Computed values

molybdenum nickel phosphide MoNiP (space group P$\bar{6}$2m, #189), r2SCAN-relaxed structure / r²SCAN + Boltzmann transport with a constant mean free path (remark: this method missed its lab check) / apparent carrier concentration from the magnitude of the mean Hall coefficient at 295 K: 1.08 ×10²² cm⁻³ / Hall mobility per nanometre of carrier mean free path (T = 295 K): 3.51 cm²/(V s)
gas-phase dissociative ionization e⁻ + MoCp(CO) → MoCp + CO⁺ + 2 e⁻ / ωB97M-V//ωB97X-D3(BJ) (remark: not checked against measurements; a ground state's spin is unsure) / 0 K thermochemical threshold energy: 16.25 eV
amorphous InGaZnO4 (cooled at 3 K/ps), Ga atom (bonded to 4 O; 2.46 Å from the defect) at interstitial H (charge +1; as a hydroxyl; nearest metals Ga at 2.5 Å, Ga at 2.6 Å, In at 2.6 Å, In at 2.7 Å and In at 2.7 Å) / r²SCAN (remark: not checked against measurements; a learned potential made the glass; without the cell's charged background, about 0.2 eV higher per unit of positive charge; with the core hole its sign may differ) / initial-state ΔBE(Ga 1s) vs. the Ga mean in the defect-free film: -0.08 eV / ΔE$_{B}$(Ga 1s, initial state) with respect to the same site in the defect-free cell: 0.00 eV
NHNH adsorbate on Mo(110) / rev-vdW-DF2 (remark: this method missed its lab check) / binding energy to the surface (negative if bound): -3.71 eV / ΔE$_{f}$ [NH$_{3}$(g)/H$_{2}$(g) reference]: -0.47 eV